Computed values

a-InGaZnO4 model prepared by cooling at 3 K/ps, O atom (bonded to 3 In; 2.48 Å from the defect) at interstitial H (charge -1; as H on metal; nearest metals Zn at 1.6 Å, Zn at 1.9 Å, In at 2.5 Å, Zn at 2.7 Å and In at 2.8 Å)
functional: r2SCAN
remark: not checked against measurements; a learned potential made the glass; usually not the lowest form at this charge; includes a lasting rearrangement of the glass; without the cell's charged background, about 0.2 eV higher per unit of positive charge; with the core hole its sign may differ
initial-state contribution to the O 1s binding energy shift from the average over O atoms in the defect-free film: -0.61 eV
O 1s binding energy shift without final-state effects, relative to the same atom in the absence of the defect: -0.14 eV